Calculated properties

PET-OMat-S (machine-learned potential) gives TiTe₄ [P4/mcc, #124] a formation energy from the elements of -0.4 eV per atom.
GGA-PBEsol predicts that MgPdO3 [R-3] has a volume of 10 Å³ per atom.
r2SCAN+D3(BJ)-ATM predicts that a scandium dopant on a calcium site (Sc_Ca) in B1 calcia (1 out of 16) (remark: doubtful) has a ΔE_sub of 0.7 eV.
GGA-PBEsol predicts that SrMnF₆ [R-3m, #166] has a magnetic moment per atom of 0.4 μB per atom.
HSE gives Sr₂IrGe(010) surface [Amm2, #38] (11.8 Å thick film) a theoretical VBM–CBM gap of 0.0 eV.
PBEsol+D3(BJ)-ATM predicts that Na substituting for Li in Li2NbVSe4 [P-6m2] (1 in 8) has a ΔE_sub of 0.6 eV.
SCAN+rVV10 gives the (100) surface of SrIr2Si2 [P4/nmm] (4.1 Å film) (remark: doubtful: it includes the strain energy of another functional's geometry) a surface energy γ of 1.6 J/m2.
GGA-PBEsol predicts that a slab cut parallel to the (110) plane of CoPtCuAl₅ (around 8 angstroms thick, outermost aluminum swapped out for indium) has a ⟨dNN⟩ of 2.549 Å, a vertical distance between the top and bottom atoms of 7.254 Å and a shortest interatomic distance between a substituted site and the remainder of the film of 2.558 Å.
HSE gives the (101) face of iron diindium tetrasulfide (FeIn₂S₄) [I-42m, #121] (9.9 Å thick film) (remark: doubtful) an electron affinity (EA) of 4.7 eV.
HSE gives the (11-20) surface of NaLiBe2P2 [P-3m1] (7.3 Å film) a theoretical minimum vertical band gap of 2.273 eV.
WC predicts that Mg₃Y₃AgZn₂ [P31m, #157] has an average DOS within approximately ±0.4 eV of the Fermi level of 0.866 states/eV per atom.
GGA-PBEsol gives IrRh₂CoAl₄(11-20) surface [R-3m, #166] (4.2 Å thick film) a surface energy γ of 2.3 J/m2.